{"compound": "CaRh₄P₂", "space_group": "P4₂/mnm, tetragonal", "method": "r2SCAN", "closest Rh–P contact distance [Å]": 2.39, "closest Ca–P contact distance [Å]": 2.86}
{"compound": "SrIrGa₂", "space_group": "R3̄m, rhombohedral", "system": "193Ir Mössbauer parameters", "method": "r2SCAN", "Ir Mössbauer shift δ (w.r.t. Ir metal) [mm/s]": 0.30}